formula; space group; case; functional; formation energy [eV]
Au3Ag2; I4/mmm; neutral Ag-on-Au antisite (next to 8 Ag and 4 Au), 25-atom cell, Ag-rich; PET-OMat-S (machine-learned potential); -0.05